compound, symmetry, system, functional, remark, E_surf [J m-2], observed
α-gallium sesquioxide, -, "(0001)-oriented surface, 9.0 Å thick film", DFT-r2SCAN, -, 1.27, -
CaF2, Pnma, "(010) surface, 3.6 Å film", DFT (LDA), doubtful: it includes the strain energy of another functional's geometry, 0.60, CaF2 (Fm-3m): surface energy = 0.45 J/m² (experimental)
titanium(IV) oxide, P3_121, "(10-11)-oriented surface, 3.9 Å thick film", SevenNet-l3i5 (machine-learned potential), -, 0.56, "TiO2 (rutile, P42/mnm): mean surface energy = 2.2 J/m² (anhydrous surface)"
Zn3S2Se, R3m, "(11-20)-oriented surface, 5.8 Å thick film", CHGNet 0.3.0 (machine-learned potential), -, 0.32, -
CoFe, Imma, "(001)-oriented surface, 4.0 Å thick film", MEAM (force field), -, 2.38, -
monoclinic lithium metaborate, -, "(010)-oriented surface, 6.6 Å thick film", PET-OMat-S (machine-learned potential), -, 0.58, -
modderite (cobalt monoarsenide), -, "(010)-oriented surface, 5.2 Å thick film", r2SCAN+rVV10, doubtful: it includes the strain energy of another functional's geometry, 1.55, -
PtCuSn2, P-3m1, "(10-10) surface, 7.0 Å film", PET-MAD-S 1.6 (machine-learned potential), -, 0.97, -